DFT results

1. β-Si3N4(0001) slab with 6.0 NH2 and 6.0 NH surface sites per nm², reaction N-SiH2Me* + NH3 → N-SiHMe(NH2)* + H2 (co-reactant's ligand exchange; following N-H* + SiH3Me → N-SiH2Me* + H2; the grafted Si is bonded to one NH of the surface), cell area 1.50 nm²: HSE06-D3(BJ)//r2SCAN+rVV10 (remark: not checked against measurements) energy change on reactant adsorption (adsorbed minus separated) -0.30 eV, reaction energy from separated reactants to separated products -0.38 eV, E(separated products) − E(separated reactants) at the best site found -0.46 eV, pre-desorption reaction energy E_rxn (vs. separated reactants) -0.45 eV, ΔE_des (gaseous product) 0.07 eV
2. hydrogen-passivated Si(100)-2×1 surface with one H bonded to each dimer Si atom, reaction Si-H* + GaMe3 → Si-Me* + GaHMe2 (ligand's swap with surface hydrogen), cell area 1.18 nm²: HSE06-D3(BJ)//r2SCAN+rVV10 (remark: not checked against measurements) energy change on reactant adsorption (adsorbed minus separated) -0.55 eV, reaction energy from separated reactants to separated products -0.11 eV, E(separated products) − E(separated reactants) at the best site found -0.18 eV, pre-desorption reaction energy E_rxn (vs. separated reactants) -0.66 eV, ΔE_des (gaseous product) 0.55 eV
3. bare GaAs(110), etch step *Ga + *AsH2 + HCl(g) → *Ga-Cl + AsH3(g) (HCl turning AsH2 into AsH3; once the site has reacted with 2 HCl), 1.35 nm² cell: rev-vdW-DF2//r2SCAN+rVV10 (remark: not checked against measurements) energy change on adsorption of the intact reactant (negative if bound) -0.47 eV, reaction energy from separated reactants to separated products 0.46 eV, ΔE_r for the most favorable site identified (isolated reactants → isolated products) -0.65 eV, energy change on forming the adsorbed products from the separated reactants -0.19 eV
4. low-cristobalite SiO2(101) with 4.9 single silanol groups per square nanometre, reaction O-Cu(hfac)* + N2H4 → O-Cu(NHNH2)* + Hhfac (co-reactant's ligand exchange; following O-H* + Cu(hfac)2 → O-Cu(hfac)* + Hhfac; the grafted Cu is bonded to one O of the surface), 1.63 nm² supercell: rev-vdW-DF2//r2SCAN+rVV10 (remark: not checked against measurements) energy of adsorption before reaction, with negative values for bound states -1.45 eV, reaction energy from separated reactants to separated products -0.07 eV, energy of the separated products relative to the separated reactants, at the best site found -0.16 eV, pre-desorption reaction energy, from separated reactants to adsorbed products -0.26 eV, energy required to desorb the gaseous product 0.19 eV
5. 4H-SiC(0001), with one OH on each top Si atom, reaction O-H* + AlMe3 → O-AlMe2* + CH4 (first ligand exchange), 0.98 nm² cell: HSE06-D3(BJ)//r2SCAN+rVV10 with a ωB97M-V cluster correction (remark: not checked against measurements; on the hexagonally stacked one of this polytype's two terraces) energy change on reactant adsorption (adsorbed minus separated) -0.80 eV, reaction energy from separated reactants to separated products -2.45 eV, pre-desorption reaction energy E_rxn (vs. separated reactants) -2.61 eV, ΔE_des (gaseous product) 0.16 eV
6. chlorinated α-Al2O3(0001) bearing 5.1 nm⁻² terminal Cl and 5.1 nm⁻² bridging OH, reaction O-H* + BCl3 → O-BCl2* + HCl (first ligand exchange), cell area 1.37 nm²: r2SCAN+rVV10 (remark: not checked against measurements) energy change on reactant adsorption (adsorbed minus separated) -0.22 eV, E(separated products) − E(separated reactants) at the best site found 0.94 eV
7. unmodified anatase TiO2(001), etch step CH3Cl(g) → CH3 (on 1 O) + Cl (on 1 Ti), with the surface's Ti-O parted (CH3Cl breaking its C-Cl bond), 1.28 nm² supercell: HSE06-D3(BJ)//r2SCAN+rVV10 (remark: not checked against measurements; the surface is metastable, as it has a lower form) energy of adsorption before the reaction step (negative if bound) -0.63 eV, E(product) − E(separated reactants) -1.65 eV
8. (111) surface of germanium with every outermost atom terminated by a single hydrogen atom, etch step (*Ge)2Ge(OH)2 + H2O(g) → (*Ge)Ge(OH)3 + *GeH (H2O breaking the Ge-Ge back bond; once the site has reacted with 1 H2O), cell area 1.25 nm²: HSE06-D3(BJ)//r2SCAN+rVV10 with a ωB97M-V cluster correction (remark: not checked against measurements) energy change on adsorption of the intact reactant (negative if bound) -0.44 eV, E(product) − E(separated reactants) 0.14 eV
9. Si0.5Ge0.5(100)-(2×1):H (one H per dimer atom), etch step (*Ge)2(*SiH)Ge• + HBr(g) → (*Ge)2(*SiH)GeBr + H(g) (the dangling bond taking Br from HBr), cell area 1.22 nm²: HSE06-D3(BJ)//r2SCAN+rVV10 (remark: not checked against measurements; one random arrangement of the alloy) energy change on adsorption of the intact reactant (negative if bound) -0.32 eV, reaction energy from separated reactants to separated products 0.49 eV, energy change on forming the adsorbed products from the separated reactants 0.47 eV, E_des of the gaseous product 0.01 eV
10. hydroxylated In2O3 (bixbyite) (111), 3.4 bridging OH/nm^2, reaction O-H* + SnI4 → O-SnI3* + HI (first ligand exchange), 1.78 nm² supercell: rev-vdW-DF2//r2SCAN+rVV10 (remark: not checked against measurements) energy of adsorption before reaction, with negative values for bound states -1.27 eV, reaction energy from separated reactants to separated products 0.26 eV, energy of the separated products relative to the separated reactants, at the best site found -0.08 eV, pre-desorption reaction energy, from separated reactants to adsorbed products -0.08 eV, energy required to desorb the gaseous product 0.34 eV
11. amorphous-phase HfO2, θ(F) = 6.7 nm⁻², ligand transfer F* + SiCl(CH3)3 → Cl* + SiF(CH3)3, which hands Cl to a top Hf atom (originally bonded to 5 F and 1 O), 1.19 nm² supercell: HSE06-D3(BJ)//r2SCAN+rVV10 (remark: not checked against measurements; one patch of a glass that a learned potential made; the surface is metastable, as it has a lower form) energy of adsorption before the reaction step (negative if bound) -0.98 eV, reaction energy from the separated reactants to the separated products -0.16 eV, energy of the adsorbed product state with respect to the separated reactants -0.84 eV, E_des(product) 0.68 eV